Formula	Space group	Method	Calculated band gap [eV]
Al3Ge3Mg	R-3	HSE06	0.00
HfInO6Sr2	P2_1/c	HSE06	0.00
H5K2RbZn	I4/mcm	HSE06	4.50
tin ditelluride (SnTe2)	R-3m	r²SCAN+rVV10	0.00
O6PaPbW	P-31c	HSE06	1.01
O5SiSrV	C2/c	HSE06	2.36
Fe3La2Ni	R-3m	r2SCAN	0.00
La5Ga2	C2/c	r2SCAN	0.00